DFT results

With rev-vdW-DF2, we obtain for the Ti(C$_{6}$H$_{6}$)(NH$_{3}$)* fragmentation step giving Ti(C$_{6}$H$_{6}$)* + NH$_{3}$* on a TiN(100) slab with an N/Ti mixed termination (remark: the saddle has no imaginary mode on a rigid slab) a Ti-N distance in the transition state (breaking bond) of 3.12 Å, a net Bader charge on the adsorbate in the transition state of 0.30 e and a zero-point correction to the forward barrier of 0.01 eV.